Computed values

hydroxylated (-111)-oriented monoclinic HfO2 surface with 2.3 × 10¹⁴ terminal and 2.3 × 10¹⁴ bridging OH per cm², band of the C-C stretch of CH3 bonded to C (mixed with the skeletal bend at Zn bonded to C and two O; one mode per cell) at the reacting site after the step O-H* + ZnEt2 → O-ZnEt* + C2H6, slab model with a cell area of 1.3 nm²
functional: rev-vdW-DF2
remark: such values missed their lab check in r2SCAN+rVV10; the product may have lower forms
wave number (harmonic): 979 1/cm

amorphous InGaZnO4, Zn atom (with a share of the trapped electrons; neighbours O at 2.02, 2.05 and 2.09 Å; nearest metal Ga at 2.38 Å; 1.51 Å from the defect) at an O vacancy (charge 0; the missing O was bonded to 1 In, 1 Ga and 2 Zn; nearest metals Zn at 1.5 Å, Ga at 2.0 Å, Zn at 2.3 Å, In at 2.9 Å and Ga at 3.3 Å)
functional: LAK on r2SCAN geometries
remark: such values missed their lab check; a learned potential made the glass; the sign means little, as η is near 1
C_Q (e²qQ/h) of ⁶⁷Zn: 20.5 MHz
η_Q: 0.88

(101) face of alpha-cristobalite SiO2 carrying 4.9 hydroxyls per square nanometre as single silanols, Si atom (in a molecule with no bond to the surface; bonded to 4 O) of intact adsorbed Si(OEt)4, at a coverage of 0.61/nm²
functional: PBEsol ΔSCF on r2SCAN+rVV10 geometries
remark: its lab check passed, but had no case like this
Si 2p3/2 XPS binding energy referred to the vacuum level of the surface before adsorption and calibrated to a single measured peak: 108.20 eV
silicon 2p3/2 core-electron binding energy shift (ΔCEBE) from the same level in the substrate: -0.20 eV

Mo(110)-(2×1) with 0.5 ML of O in threefold hollow sites, Ru atom (bonded to 8 C) of intact adsorbed RuCpEt(CO)2, at a coverage of 0.89/nm²
functional: PBEsol ΔSCF on r2SCAN+rVV10 geometries
remark: its lab check passed, but had no case like this; its calibration, in a metal, may not carry over; less sure for a transition metal in a compound
binding energy E_b of the ruthenium 3d5/2 level with respect to the Fermi energy after calibration to one experimental line: 280.50 eV

bare Ru(0001) slab, reaction Ru(EtCp)(NC4H4) → Ru(EtCp)* + NC4H4* (Ru(EtCp)(NC4H4) = (ethylcyclopentadienyl)(pyrrolyl)ruthenium) at a full inhibitor layer of acetic acid (bound by AcOH → C2H3O2* + ½ H2; 7.6 per nm²), less one molecule per cell,, supercell area 1.57 nm², p_gas = 10 Pa
functional: transition-state theory on r2SCAN+rVV10
remark: not checked against measurements; a surface atom is drawn up, over an unknown barrier; an inhibitor lifts off the surface, over an unknown barrier; from a constrained structure, not a true saddle; includes a rearrangement of the surface; the inhibitors move aside, over an unknown barrier; with estimated vibrations
log10(ν / s⁻¹) of the reaction out of the adsorbed state at 250 °C: 12.9
decadic logarithm of the rate coefficient in s⁻¹ for reaction out of the adsorbed state at 250 °C: -56.5

(001)-oriented Si with an otherwise Cl-saturated 2×1 surface reconstruction, reaction CH3* + H* → CH4(g) (recombinative desorption) at the two atoms of one dimer (Ge-CH3 and Ge-H), computational cell spanning 2.36 nm^2
functional: RPBE//r2SCAN+rVV10
remark: r2SCAN+rVV10 missed its lab check on barriers
E_a: 2.24 eV
reverse activation barrier E_a,r with respect to the adsorbed products: 1.59 eV

diamond cubic Si (Fd-3m), Te on Si's site next to a vacancy of Si, charge -1, spin 1/2, about Cs symmetry, nucleus: Si with 4 Si at 2.36 to 2.37 Å, 6.15 Å from the atom with the most spin, mean of 2 alike
functional: DD-PBE0 on HSE06 geometries
Voronoi atomic spin population ρ: 0.013 electrons